Simulation summary

crystal, space group, system, theory, work function φ [eV]
(110) ScHfRhCo surface, F-43m, 6.7 Å thick layer, DFT-r2SCAN, 4.06